DFT results

Q: What does HSE06 give for a Zr self-interstitial (Zr_{i}) in monoclinic zirconium oxide (charge -1, spin 1/2, about C1 symmetry, nucleus: Zr with 7 O at 2.14 to 2.31 Å and 1 Zr at 2.67 Å, with the most spin) (remark: hardly checked against measurements for such a metal; much of the isotropic part may be the PAW potential's error; the isotropic part is numerically unsure by about 3 MHz; the orbital term is left out, and may be large; the isotropic part lacks core polarization)?
A: The smallest-magnitude principal value of the ⁹¹Zr hyperfine tensor is -0.05 MHz, the ⁹¹Zr principal hyperfine coupling constant of intermediate magnitude is 12.7 MHz and the A(⁹¹Zr) principal value (largest in magnitude) is -39.0 MHz.